With HISS, we obtain for DB_As (back bonds to two Ga) near the interface between Al₂O₃ and (001)-oriented GaAs with As termination (0.7 Å into the GaAs from interface 1, the upper As-terminated (001) face of GaAs against Al2O3, total charge 0, reaction: As-H + H′2 → As-H′ + HH′) (remark: one path at one site in one model; an end point may not be fully relaxed; the path dips below its start; not checked against measurements) a relative energy of the initial configuration (zero: neutral passivated defect alone + gaseous H₂) of 0.33 eV.
With HISS, we obtain for an O(Al)2 dangling-bond defect near the a-Al₂O₃/ML-MoS₂ interface (1.6 Å into the amorphous Al2O3 from interface 1, total charge 0, reaction: O-H + H′2 → O-H′ + HH′) (remark: one path at one site in one model; an end point may not be fully relaxed; the path dips below its start; not checked against measurements) a relative energy of the initial configuration (zero: neutral passivated defect alone + gaseous H₂) of 0.02 eV.
With RPBE, we obtain for a dangling bond on an N atom bonded to two Si, near the Si₃N₄–Si(001) interface (3.0 Å into the amorphous Si3N4 from interface 1, total charge 0, reaction: N-H + H′2 → N-H′ + HH′) (remark: one path at one site in one model; not checked against measurements) a relative energy of the initial configuration (zero: neutral passivated defect alone + gaseous H₂) of 0.63 eV and a transition-state energy relative to the isolated neutral passivated site and gas-phase H₂ of 2.64 eV.
Calculations on Ge_2O≡Ge dangling bond near the Ge(001)/Al₂O₃ interface (0.3 Å into the Ge from interface 2, the lower (001) face of Ge against Al2O3, total charge 0, reaction: Ge-H + H′2 → Ge-H′ + HH′) with HISS (remark: one path at one site in one model; not checked against measurements) yield a relative energy of the initial configuration (zero: neutral passivated defect alone + gaseous H₂) of 0.27 eV and a product-state energy referenced to the isolated neutral passivated defect and gaseous H₂ of 0.27 eV.
With DFT (r2SCAN), we obtain for a Si dangling bond backed by two Si and one Ge near the SiO₂/Si₀.₅Ge₀.₅(001) interface, with the Si₀.₅Ge₀.₅ strained to Si (0.8 Å into the Si0.5Ge0.5 from interface 2, total charge 0, reaction: Si-H + H′2 → Si-H′ + HH′) (remark: one path at one site in one model; the same calculation in HSE06 missed its lab check) a relative energy of the initial configuration (zero: neutral passivated defect alone + gaseous H₂) of 0.26 eV, a transition-state energy relative to the isolated neutral passivated site and gas-phase H₂ of 2.60 eV and a product-state energy referenced to the isolated neutral passivated defect and gaseous H₂ of 0.64 eV.
With r2SCAN+rVV10, we obtain for an N-Si2 dangling bond near the polar GaN/Si₃N₄ interfaces (2.7 Å into the amorphous Si3N4 from interface 1, the Ga face, (0001), of GaN against Si3N4, total charge 0, reaction: N-H + H′2 → N-H′ + HH′) (remark: one path at one site in one model; only one step of a longer route, starting from an intermediate; not checked against measurements) a relative energy of the initial configuration (zero: neutral passivated defect alone + gaseous H₂) of 0.70 eV.
Calculations on a dangling bond on an O atom bonded to one Si, near the interface between SiO₂ and Si(001), model 3 (5.3 Å into the amorphous SiO2 from interface 1, total charge 0, reaction: O-H + H′2 → O-H′ + HH′) with DFT (r2SCAN) (remark: one path at one site in one model; the same calculation in HSE06 missed its lab check) yield a relative energy of the initial configuration (zero: neutral passivated defect alone + gaseous H₂) of 0.12 eV and a transition-state energy relative to the isolated neutral passivated site and gas-phase H₂ of 2.88 eV.